Computed values

| Formula | System | Method | Remark | Result |
|---|---|---|---|---|
| N on O's site in amorphous In-Ga oxide (In:Ga = 2:1) | at an O site originally bonded to Ga at 1.92 Å, Ga at 1.93 Å, In at 2.12 Å, In at 2.17 Å, Fermi level at the conduction band minimum, against ½N2 and ½O2 | DD-PBE0 | a learned potential made the glass; not checked against measurements, and a related check on crystals missed; one site in one model | formation energy of the defect in the +1 charge state 6.15 eV; formation energy of the defect in the -1 charge state 3.61 eV |
| SiCl2CH2CHCH2 adsorbed on Co/Si-terminated CoSi2(110) | - | optB88-vdW//rev-vdW-DF2 | the same calculation in rev-vdW-DF2 missed its lab check | E_f (vs. CH4(g), SiH4(g), HCl(g), H2(g)) -0.94 eV |
| molecular O2 at an interstitial site in a-InGaZnO4 | void-edge site that at charge 0 holds end-on triplet O2, distal O not bonded to a metal, proximal O 2.25 Å from Zn, EF at the conduction band bottom, measured against gas-phase O2 | HISS | a learned potential made the glass; not checked against measurements, and a related check on crystals missed; without dispersion; one site in one model | formation energy of the defect in the 0 charge state 1.48 eV; formation energy of the defect in the -1 charge state 0.15 eV; formation energy of the defect in the -2 charge state -0.76 eV |
| SiClF2 on Si-terminated NbSi2(10-12) | - | r2SCAN+rVV10//rev-vdW-DF2 | the same calculation in rev-vdW-DF2 missed its lab check | E_f (vs. HF(g), SiH4(g), HCl(g), H2(g)) -4.21 eV |
| Mo((CH3)3CN)N adsorbed on Mo/N-terminated β-Mo2N(001) | - | optB88-vdW//rev-vdW-DF2 | the same calculation in rev-vdW-DF2 missed its lab check; the program warned about an electronic state | ΔEf [Mo(s), CH4(g), NH3(g), H2(g) reference] 2.01 eV |
| (O2)_i in amorphous In–Ga–Zn–O (In:Ga:Zn = 1:3:6) | void-edge site that at charge 0 holds end-on triplet O2, distal O not bonded to a metal, proximal O 2.43 Å from Zn, EF at the conduction band bottom, measured against gas-phase O2 | DD-PBE0 | a learned potential made the glass; not checked against measurements, and a related check on crystals missed; without dispersion; one site in one model | formation energy of the defect in the 0 charge state 1.07 eV; formation energy of the defect in the -1 charge state 0.03 eV; formation energy of the defect in the -2 charge state -0.84 eV |
| CH3CH(CH3)NC(CH3)(O)NCH(CH3)CH3/Cu(111) | - | r2SCAN+rVV10//rev-vdW-DF2 | the same calculation in rev-vdW-DF2 missed its lab check | E_f (vs. CH4(g), NH3(g), H2O(g), H2(g)) 8.46 eV |
| BH2 adsorbed on the Ir(111) surface precovered with 13.6 × 10^14 F atoms/cm² | 1.03 nm² surface supercell | rev-vdW-DF2 | this method missed its lab check on clean surfaces | ΔEf [BH3(g)/H2(g) reference] -0.83 eV; change in adsorption energy relative to the clean surface (positive = weaker binding) 1.45 eV |
| F_i in a-In-Ga-Zn-O (In:Ga:Zn = 3:1:1) | fluoride site at q = -1, F–In bond lengths 2.24, 2.43 and 2.49 Å, EF at the CBM, referenced to ½F2 | DD-PBE0 | a learned potential made the glass; not checked against measurements; one site in one model | formation energy of the defect in the -1 charge state -3.28 eV |
| CH3N(CH2)CH2 adsorbate on the Al/Sc-terminated Al3Sc(111) facet | - | rev-vdW-DF2 | this method missed its lab check | formation energy relative to CH4(g), NH3(g) and H2(g) 2.34 eV |
| TiCl adsorbate on the N/Ti-terminated TiN(100) facet | - | optB88-vdW//rev-vdW-DF2 | the same calculation in rev-vdW-DF2 missed its lab check | formation energy w.r.t. Ti(s) + HCl(g) + H2(g) -0.77 eV |
| Ni(CO)/δ-Ni2Si(100) (Ni-terminated, axes b < a < c) | - | rev-vdW-DF2 | this method missed its lab check | ΔEf [Ni(s), CH4(g), H2O(g), H2(g) reference] 0.94 eV |
| SiBr2N(CH3)2 on Si-terminated tetragonal MoSi2(112) | - | RPBE//rev-vdW-DF2 | the same calculation in rev-vdW-DF2 missed its lab check | formation energy referenced to gas-phase CH4, NH3, SiH4, HBr and H2 0.21 eV |
| CH3CHC adsorbed on Si-terminated HfSi(210) (axes b < c < a) | - | RPBE//rev-vdW-DF2 | the same calculation in rev-vdW-DF2 missed its lab check | ΔEf [CH4(g)/H2(g) reference] 3.48 eV |
| SiIOCH(CH2N(CH3)2)(CH3) at the Si-terminated NiSi2 (111) surface | - | r2SCAN+rVV10//rev-vdW-DF2 | the same calculation in rev-vdW-DF2 missed its lab check | formation energy (against CH4(g), NH3(g), H2O(g), SiH4(g), HI(g) and H2(g)) 2.32 eV |
| N on O's site in amorphous In-Ga-Zn oxide (In:Ga:Zn = 2:1:2) | at an O site originally bonded to Ga at 1.90 Å, Zn at 2.05 Å, Zn at 2.05 Å, Zn at 2.05 Å, Fermi level at the conduction band minimum, against ½N2 and ½O2 | DD-PBE0 | a learned potential made the glass; not checked against measurements, and a related check on crystals missed; a single hole may be bound too weakly; one site in one model | formation energy of the defect in the 0 charge state 4.58 eV |